Simulation summary

Compound, Space group, Case, Theory, Volume [Å³ per atom]
SnBr₂, #136, -, rev-vdW-DF2, 36.5
Nb₂NiAl₃, #194, +2.4% biaxial strain in the (10-10) plane, MACE-MPA-0 (machine-learned potential), 15.6
ordered Cs₀.₇₅Na₀.₂₅Te, #71, -, SevenNet-l3i5 (machine-learned potential), 51.0
LaYFe2CSi2, Cm, -1.2% uniaxial strain along [010], DFT (r2SCAN), 16.5